Calculated properties

Compound	Symmetry	Case	Functional	Remark	Strain normal to the (0001) plane [%]
ilmenite-type zinc metatitanate	R$\bar{3}$, rhombohedral	-1.2% (0001) biaxial strain	r2SCAN	-	1.035
Ni$_2$Ge (dinickel germanide)	P6$_3$/mmc, hexagonal	+1% (0001) biaxial strain	r2SCAN	-	-0.654
CoIr$_3$Sb$_4$Te$_4$	R3, rhombohedral	+2.4% (0001) biaxial strain	HSE06	-	-1.442
InGa4Sb5	R3m	+2.4% biaxial strain in the (0001) plane	r2SCAN	-	-1.076
Mg$_2$CaBN$_3$	P6$_3$/mmc, hexagonal	-0.5% (0001) biaxial strain	r2SCAN	-	0.142
W$_2$Ti$_2$S$_7$Se	P3m1, trigonal	+1.5% (0001) biaxial strain	r2SCAN+D3(BJ)	-	-0.505
Ti$_5$In	P$\bar{6}$2m, hexagonal	+0.5% (0001) biaxial strain	r2SCAN	-	-0.309
YNi$_3$Cu$_2$	P6/mmm, hexagonal	-0.75% (0001) biaxial strain	r2SCAN	-	0.515
Mg$_3$Mn$_3$Se$_4$Te$_2$	P3m1, trigonal	+1% (0001) biaxial strain	HSE06	not the ground state	-0.836
Cs$_2$SnHgBr$_6$	R$\bar{3}$, rhombohedral	+1.2% (0001) biaxial strain	HSE06	-	-1.438
Zr3Ti3Ge2As	P-62m	+2% biaxial strain in the (0001) plane	r2SCAN	-	-1.993
Cd$_5$ZnSSe$_5$	R3, rhombohedral	-0.5% (0001) biaxial strain	HSE06	-	0.406
hexagonal lithium iodate	-	+1.6% (0001) biaxial strain	r2SCAN	-	-0.399
GeSi3	R3m	+1.6% biaxial strain in the (0001) plane	r2SCAN	-	-0.586
MgCdO$_2$	R$\bar{3}$m, rhombohedral	+0.8% (0001) biaxial strain	r2SCAN	-	-0.537
Al3P2As	P3m1	+1.5% biaxial strain in the (0001) plane	r2SCAN	-	-0.724